{"formula": "Rb3KBe2F8", "sg": "P-3m1", "xc": "r²SCAN shifted to the HSE06 gap", "optical absorption edge at 1 μm⁻¹ (direct transitions only) [eV]": 9.27, "calculated excess of the optical onset over the energy gap [eV]": 0.57, "optical absorption edge at 10 μm⁻¹ (direct transitions only) [eV]": 10.04, "α_dir(589 nm) [per μm]": 0.00, "maximum theoretical PV efficiency for a 0.5-micrometer-thick absorber (direct absorption only) [%]": 0.0}
{"formula": "Pb2GeF8", "sg": "C2/m", "xc": "r²SCAN shifted to the HSE06 gap", "optical absorption edge at 1 μm⁻¹ (direct transitions only) [eV]": 6.26, "calculated excess of the optical onset over the energy gap [eV]": 0.23, "optical absorption edge at 10 μm⁻¹ (direct transitions only) [eV]": 6.40, "α_dir(589 nm) [per μm]": 0.00, "maximum theoretical PV efficiency for a 0.5-micrometer-thick absorber (direct absorption only) [%]": 0.0}
{"formula": "CdSiO3", "sg": "P21/c", "xc": "r²SCAN shifted to the HSE06 gap", "optical absorption edge at 1 μm⁻¹ (direct transitions only) [eV]": 5.13, "calculated excess of the optical onset over the energy gap [eV]": 0.69, "optical absorption edge at 10 μm⁻¹ (direct transitions only) [eV]": 6.09, "α_dir(589 nm) [per μm]": 0.00, "maximum theoretical PV efficiency for a 0.5-micrometer-thick absorber (direct absorption only) [%]": 0.0}
{"formula": "BaCaNiF6", "sg": "P-31c", "xc": "r²SCAN+U shifted to the HSE06 gap", "optical absorption edge at 1 μm⁻¹ (direct transitions only) [eV]": 8.10, "calculated excess of the optical onset over the energy gap [eV]": 1.50, "optical absorption edge at 10 μm⁻¹ (direct transitions only) [eV]": 8.29, "α_dir(589 nm) [per μm]": 0.00, "maximum theoretical PV efficiency for a 0.5-micrometer-thick absorber (direct absorption only) [%]": 0.0}
{"formula": "Rb4PbBr6", "sg": "R-3c, #167", "xc": "r²SCAN+rVV10 shifted to the HSE06 gap", "optical absorption edge at 1 μm⁻¹ (direct transitions only) [eV]": 4.85, "calculated excess of the optical onset over the energy gap [eV]": 0.08, "optical absorption edge at 10 μm⁻¹ (direct transitions only) [eV]": 4.89, "α_dir(589 nm) [per μm]": 0.00, "maximum theoretical PV efficiency for a 0.5-micrometer-thick absorber (direct absorption only) [%]": 0.0}
{"formula": "TlSb4F13", "sg": "I-4, #82", "xc": "r²SCAN shifted to the HSE06 gap", "optical absorption edge at 1 μm⁻¹ (direct transitions only) [eV]": 6.30, "calculated excess of the optical onset over the energy gap [eV]": 0.27, "optical absorption edge at 10 μm⁻¹ (direct transitions only) [eV]": 6.34, "α_dir(589 nm) [per μm]": 0.00, "maximum theoretical PV efficiency for a 0.5-micrometer-thick absorber (direct absorption only) [%]": 0.0}
{"formula": "C6H9ClN2O6S", "sg": "P21, #4", "xc": "r²SCAN+rVV10 shifted to the HSE06 gap", "optical absorption edge at 1 μm⁻¹ (direct transitions only) [eV]": 5.19, "calculated excess of the optical onset over the energy gap [eV]": 0.11, "optical absorption edge at 10 μm⁻¹ (direct transitions only) [eV]": 5.27, "α_dir(589 nm) [per μm]": 0.00, "maximum theoretical PV efficiency for a 0.5-micrometer-thick absorber (direct absorption only) [%]": 0.0}
{"formula": "C12H9NO4S2", "sg": "P-1", "xc": "r²SCAN+rVV10 shifted to the HSE06 gap", "optical absorption edge at 1 μm⁻¹ (direct transitions only) [eV]": 4.70, "calculated excess of the optical onset over the energy gap [eV]": 0.14, "optical absorption edge at 10 μm⁻¹ (direct transitions only) [eV]": 4.79, "α_dir(589 nm) [per μm]": 0.00, "maximum theoretical PV efficiency for a 0.5-micrometer-thick absorber (direct absorption only) [%]": 0.0}
{"formula": "BiAlSeCl4", "sg": "I-4, #82", "xc": "r²SCAN+rVV10 shifted to the HSE06 gap", "optical absorption edge at 1 μm⁻¹ (direct transitions only) [eV]": 3.58, "calculated excess of the optical onset over the energy gap [eV]": 0.16, "optical absorption edge at 10 μm⁻¹ (direct transitions only) [eV]": 4.20, "α_dir(589 nm) [per μm]": 0.00, "maximum theoretical PV efficiency for a 0.5-micrometer-thick absorber (direct absorption only) [%]": 0.9}
{"formula": "Zn2PaI8", "sg": "C2/m, #12", "xc": "r²SCAN+rVV10 shifted to the HSE06 gap", "optical absorption edge at 1 μm⁻¹ (direct transitions only) [eV]": 3.99, "calculated excess of the optical onset over the energy gap [eV]": 0.82, "optical absorption edge at 10 μm⁻¹ (direct transitions only) [eV]": 5.15, "α_dir(589 nm) [per μm]": 0.00, "maximum theoretical PV efficiency for a 0.5-micrometer-thick absorber (direct absorption only) [%]": 0.0}
{"formula": "Ag2CoCl4", "sg": "I-42m, #121", "xc": "r²SCAN+U+rVV10 shifted to the HSE06 gap", "optical absorption edge at 1 μm⁻¹ (direct transitions only) [eV]": 3.76, "calculated excess of the optical onset over the energy gap [eV]": 0.16, "optical absorption edge at 10 μm⁻¹ (direct transitions only) [eV]": 4.80, "α_dir(589 nm) [per μm]": 0.00, "maximum theoretical PV efficiency for a 0.5-micrometer-thick absorber (direct absorption only) [%]": 0.4}
{"formula": "GaAsO3", "sg": "R3m", "xc": "r²SCAN shifted to the HSE06 gap", "optical absorption edge at 1 μm⁻¹ (direct transitions only) [eV]": 5.57, "calculated excess of the optical onset over the energy gap [eV]": 1.14, "optical absorption edge at 10 μm⁻¹ (direct transitions only) [eV]": 6.30, "α_dir(589 nm) [per μm]": 0.00, "maximum theoretical PV efficiency for a 0.5-micrometer-thick absorber (direct absorption only) [%]": 0.0}
{"formula": "K2ZrI2Cl4", "sg": "I4/mmm, #139", "xc": "r²SCAN+rVV10 shifted to the HSE06 gap", "optical absorption edge at 1 μm⁻¹ (direct transitions only) [eV]": 3.66, "calculated excess of the optical onset over the energy gap [eV]": 0.02, "optical absorption edge at 10 μm⁻¹ (direct transitions only) [eV]": 3.88, "α_dir(589 nm) [per μm]": 0.00, "maximum theoretical PV efficiency for a 0.5-micrometer-thick absorber (direct absorption only) [%]": 0.7}
{"formula": "C6H12Cl2CuN4O4", "sg": "P21/c, #14", "xc": "r²SCAN+rVV10 shifted to the HSE06 gap", "optical absorption edge at 1 μm⁻¹ (direct transitions only) [eV]": 3.88, "calculated excess of the optical onset over the energy gap [eV]": 0.00, "optical absorption edge at 10 μm⁻¹ (direct transitions only) [eV]": 5.66, "α_dir(589 nm) [per μm]": 0.00, "maximum theoretical PV efficiency for a 0.5-micrometer-thick absorber (direct absorption only) [%]": 0.1}
{"formula": "Sr3CaCoO6", "sg": "R-3c", "xc": "r²SCAN+U shifted to the HSE06 gap", "optical absorption edge at 1 μm⁻¹ (direct transitions only) [eV]": 3.21, "calculated excess of the optical onset over the energy gap [eV]": 0.18, "optical absorption edge at 10 μm⁻¹ (direct transitions only) [eV]": 3.27, "α_dir(589 nm) [per μm]": 0.00, "maximum theoretical PV efficiency for a 0.5-micrometer-thick absorber (direct absorption only) [%]": 2.7}
{"formula": "CuGa(SO4)2", "sg": "C2/m, #12", "xc": "r²SCAN shifted to the HSE06 gap", "optical absorption edge at 1 μm⁻¹ (direct transitions only) [eV]": 4.33, "calculated excess of the optical onset over the energy gap [eV]": 0.58, "optical absorption edge at 10 μm⁻¹ (direct transitions only) [eV]": 7.32, "α_dir(589 nm) [per μm]": 0.00, "maximum theoretical PV efficiency for a 0.5-micrometer-thick absorber (direct absorption only) [%]": 0.0}
{"formula": "GaVO3", "sg": "P63/mmc, #194", "xc": "r²SCAN+U shifted to the HSE06 gap", "optical absorption edge at 1 μm⁻¹ (direct transitions only) [eV]": 3.15, "calculated excess of the optical onset over the energy gap [eV]": 0.30, "optical absorption edge at 10 μm⁻¹ (direct transitions only) [eV]": 5.13, "α_dir(589 nm) [per μm]": 0.00, "maximum theoretical PV efficiency for a 0.5-micrometer-thick absorber (direct absorption only) [%]": 3.4}
{"formula": "SrCaLaSbO6", "sg": "P-1, #2", "xc": "r²SCAN shifted to the HSE06 gap", "optical absorption edge at 1 μm⁻¹ (direct transitions only) [eV]": 5.95, "calculated excess of the optical onset over the energy gap [eV]": 0.59, "optical absorption edge at 10 μm⁻¹ (direct transitions only) [eV]": 6.37, "α_dir(589 nm) [per μm]": 0.00, "maximum theoretical PV efficiency for a 0.5-micrometer-thick absorber (direct absorption only) [%]": 0.0}
{"formula": "C15H19NO4S", "sg": "P21, #4", "xc": "r²SCAN+rVV10 shifted to the HSE06 gap", "optical absorption edge at 1 μm⁻¹ (direct transitions only) [eV]": 5.10, "calculated excess of the optical onset over the energy gap [eV]": 0.06, "optical absorption edge at 10 μm⁻¹ (direct transitions only) [eV]": 5.41, "α_dir(589 nm) [per μm]": 0.00, "maximum theoretical PV efficiency for a 0.5-micrometer-thick absorber (direct absorption only) [%]": 0.0}
{"formula": "KDy2Cl7", "sg": "P21/c, #14", "xc": "r²SCAN+rVV10 shifted to the HSE06 gap", "remark": "4f levels left out", "optical absorption edge at 1 μm⁻¹ (direct transitions only) [eV]": 6.00, "calculated excess of the optical onset over the energy gap [eV]": 0.15, "optical absorption edge at 10 μm⁻¹ (direct transitions only) [eV]": 6.50, "α_dir(589 nm) [per μm]": 0.00, "maximum theoretical PV efficiency for a 0.5-micrometer-thick absorber (direct absorption only) [%]": 0.0}
{"formula": "Rb2CeCu3F12", "sg": "Cm", "xc": "r²SCAN shifted to the HSE06 gap", "optical absorption edge at 1 μm⁻¹ (direct transitions only) [eV]": 3.20, "calculated excess of the optical onset over the energy gap [eV]": 0.02, "optical absorption edge at 10 μm⁻¹ (direct transitions only) [eV]": 3.31, "α_dir(589 nm) [per μm]": 0.00, "maximum theoretical PV efficiency for a 0.5-micrometer-thick absorber (direct absorption only) [%]": 2.8}
{"formula": "CsPb(BF4)3", "sg": "Cm, #8", "xc": "r²SCAN shifted to the HSE06 gap", "optical absorption edge at 1 μm⁻¹ (direct transitions only) [eV]": 8.54, "calculated excess of the optical onset over the energy gap [eV]": 0.00, "optical absorption edge at 10 μm⁻¹ (direct transitions only) [eV]": 8.55, "α_dir(589 nm) [per μm]": 0.00, "maximum theoretical PV efficiency for a 0.5-micrometer-thick absorber (direct absorption only) [%]": 0.0}
{"formula": "TlAgTeCl6", "sg": "P312", "xc": "r²SCAN shifted to the HSE06 gap + SOC", "optical absorption edge at 1 μm⁻¹ (direct transitions only) [eV]": 2.88, "calculated excess of the optical onset over the energy gap [eV]": 0.29, "optical absorption edge at 10 μm⁻¹ (direct transitions only) [eV]": 3.19, "α_dir(589 nm) [per μm]": 0.00, "maximum theoretical PV efficiency for a 0.5-micrometer-thick absorber (direct absorption only) [%]": 5.2}
{"formula": "C8H6N2O", "sg": "P21/c", "xc": "r²SCAN+rVV10 shifted to the HSE06 gap", "optical absorption edge at 1 μm⁻¹ (direct transitions only) [eV]": 4.24, "calculated excess of the optical onset over the energy gap [eV]": 0.27, "optical absorption edge at 10 μm⁻¹ (direct transitions only) [eV]": 4.26, "α_dir(589 nm) [per μm]": 0.00, "maximum theoretical PV efficiency for a 0.5-micrometer-thick absorber (direct absorption only) [%]": 0.0}